Calculated properties

At the RPBE level, the Σ11 (113)[1-10] symmetric tilt grain boundary in rock-salt HfN (remark: not checked against measurements) shows a grain boundary energy of 1.394 J/m².